Simulation summary

Calculations on Y4SiGeTe2 [P2/m] with DFT-LDA yield a D(E) averaged from about 0.4 eV below to about 0.4 eV above E_F of 0.244 states/eV per atom.
Calculations on A15 trimolybdenum silicide [Pm-3n] with r2SCAN+rVV10 yield a D(E) averaged from about 0.4 eV below to about 0.4 eV above E_F of 0.459 states/eV per atom.
Calculations on neutral V_O in molybdenum oxytrichloride [P21/c] (40-atom cell) with HSE12 yield a theoretical largest spacing between adjacent energy levels near the Fermi level of 2.400 eV, a theoretical HOMO-LUMO gap of 2.400 eV, a total spin magnetic moment of the cell of 10 μ_B and a max. atomic spin moment m_s of 2.138 μ_B.
With r2SCAN+SOC, we obtain for GaCsSe2 [C2/c] (remark: doubtful: it includes the strain energy of another functional's geometry) a ΔE_f of -1.16 eV per atom.
Calculations on neutral Co_Pd in delafossite CoPdO2 [R-3m] (28-atom cell, from the pure elements) with DFT-LDA (remark: doubtful: it includes the strain energy of another functional's geometry) yield a defect formation energy of 0.74 eV.
Calculations on NiPt3S8 [R-3m] with N12 (remark: doubtful: it includes the strain energy of another functional's geometry) yield a ΔE_f of -0.23 eV per atom.
Calculations on La2GaAl5 [Amm2] with N12 (remark: doubtful: it includes the strain energy of another functional's geometry) yield a ΔE_f of -0.51 eV per atom.
Calculations on Ga4AlP3As2 [R3m] with DFT-LDA yield a theoretical direct band gap of 1.072 eV.